Calculated properties

r2SCAN run on SrIn2N2 (space group P6_3/mmc, hexagonal) finished: distance between the nearest indium and nitrogen atoms = 2.28 Å, distance between the nearest strontium and nitrogen atoms = 2.63 Å
r2SCAN run on LaRhIr2Ga4 (space group R-3m, rhombohedral) finished: distance between the nearest rhodium and gallium atoms = 2.54 Å, distance between the nearest iridium and gallium atoms = 2.57 Å, distance between the nearest lanthanum and gallium atoms = 3.11 Å
r2SCAN+rVV10 run on NpSe3 (space group P2_1/m, monoclinic) finished: nearest-neighbour Se–Se distance = 2.34 Å, distance between the nearest neptunium and selenium atoms = 2.89 Å
r2SCAN run on BaNb(PO4)2 (space group C2/m, monoclinic) finished: distance between the nearest phosphorus and oxygen atoms = 1.51 Å, distance between the nearest niobium and oxygen atoms = 1.96 Å, distance between the nearest barium and oxygen atoms = 2.80 Å
r2SCAN run on MgAg12Ga3 (space group P4/mmm) finished: nearest-neighbour Ag–Ag distance = 2.87 Å, distance between the nearest silver and gallium atoms = 2.87 Å, distance between the nearest magnesium and silver atoms = 2.89 Å
r2SCAN run on La4Ga3Sn (space group Pmm2) finished: nearest-neighbour Ga–Ga distance = 2.67 Å, distance between the nearest gallium and tin atoms = 2.78 Å, distance between the nearest lanthanum and gallium atoms = 3.27 Å, distance between the nearest lanthanum and tin atoms = 3.30 Å
r2SCAN+rVV10 run on C17H11BrN2 (space group P-1) finished: distance between the nearest carbon and hydrogen atoms = 1.07 Å, distance between the nearest carbon and nitrogen atoms = 1.32 Å, nearest-neighbour C–C distance = 1.37 Å, distance between the nearest carbon and bromine atoms = 1.90 Å
r2SCAN+rVV10 run on K2ZnSnTe4 (space group I-42m, tetragonal) finished: distance between the nearest zinc and tellurium atoms = 2.71 Å, distance between the nearest tin and tellurium atoms = 2.77 Å, nearest-neighbour K–K distance = 3.55 Å
r2SCAN+rVV10 run on KSr2YI8 (space group P2/m, monoclinic) finished: distance between the nearest yttrium and iodine atoms = 3.01 Å, distance between the nearest strontium and iodine atoms = 3.20 Å, distance between the nearest potassium and iodine atoms = 3.33 Å
r2SCAN run on EuPdAt4O12 (space group C2, monoclinic) finished: distance between the nearest astatine and oxygen atoms = 1.97 Å, distance between the nearest palladium and oxygen atoms = 1.98 Å, distance between the nearest europium and oxygen atoms = 2.46 Å
r2SCAN run on ScFeCo4 (space group F-43m, cubic) finished: nearest-neighbour Co–Co distance = 2.37 Å, distance between the nearest iron and cobalt atoms = 2.78 Å, distance between the nearest scandium and cobalt atoms = 2.79 Å
r2SCAN+rVV10 run on FrNaCdS2 (space group I-4m2, tetragonal) finished: distance between the nearest cadmium and sulfur atoms = 2.64 Å, distance between the nearest sodium and sulfur atoms = 2.64 Å, distance between the nearest francium and sulfur atoms = 3.79 Å
r2SCAN+rVV10 run on Pb2Cu10O4(SeO3)4Cl7 (space group Cm, monoclinic) finished: distance between the nearest selenium and oxygen atoms = 1.69 Å, distance between the nearest copper and oxygen atoms = 1.86 Å, distance between the nearest copper and chlorine atoms = 2.09 Å, distance between the nearest lead and oxygen atoms = 2.40 Å
r2SCAN run on Sc3CrFe8 (space group R3m, rhombohedral) finished: nearest-neighbour Fe–Fe distance = 2.45 Å, distance between the nearest scandium and iron atoms = 2.85 Å, distance between the nearest chromium and iron atoms = 2.88 Å
r2SCAN+U run on Rb3SrMn2F9 (space group P-3m1, trigonal) finished: distance between the nearest manganese and fluorine atoms = 2.10 Å, distance between the nearest strontium and fluorine atoms = 2.35 Å, distance between the nearest rubidium and fluorine atoms = 3.02 Å
r2SCAN+U run on VO2 (space group P21/c) finished: distance between the nearest vanadium and oxygen atoms = 1.74 Å